{"formula": "tetragonal VZr", "sg": "P4/nmm", "xc": "r²SCAN", "electronic density of states at the Fermi level N(E_F) [per eV per atom]": 0.93}
{"formula": "La3In4Ge", "sg": "I4/mcm", "xc": "r²SCAN", "electronic density of states at the Fermi level N(E_F) [per eV per atom]": 0.72}
{"formula": "triclinic La2SiC", "sg": "P1", "xc": "r²SCAN", "electronic density of states at the Fermi level N(E_F) [per eV per atom]": 0.51}
{"formula": "hexagonal VPrGe3", "sg": "P63/mmc", "xc": "r²SCAN", "electronic density of states at the Fermi level N(E_F) [per eV per atom]": 0.14}
{"formula": "YFe2GaC", "sg": "Cmcm", "xc": "r²SCAN", "electronic density of states at the Fermi level N(E_F) [per eV per atom]": 0.42}
{"formula": "tetragonal Mn5B2P", "sg": "I4/mcm", "xc": "r²SCAN", "electronic density of states at the Fermi level N(E_F) [per eV per atom]": 0.56}
{"formula": "monoclinic Rh3SrSb2", "sg": "C2/m", "xc": "r²SCAN", "electronic density of states at the Fermi level N(E_F) [per eV per atom]": 0.50}
{"formula": "orthorhombic Y5Si4", "sg": "Pnma", "xc": "r²SCAN", "electronic density of states at the Fermi level N(E_F) [per eV per atom]": 0.70}
{"formula": "orthorhombic Sn4Sr", "sg": "Cmcm", "xc": "r²SCAN", "electronic density of states at the Fermi level N(E_F) [per eV per atom]": 0.46}
{"formula": "CoPt", "sg": "C2/m", "xc": "r²SCAN", "electronic density of states at the Fermi level N(E_F) [per eV per atom]": 0.74}
{"formula": "Co2Rh", "sg": "C2/m", "xc": "r²SCAN", "electronic density of states at the Fermi level N(E_F) [per eV per atom]": 0.78}
{"formula": "Ac2AgNiO6", "sg": "P21/c", "xc": "r²SCAN+U", "electronic density of states at the Fermi level N(E_F) [per eV per atom]": 0.15}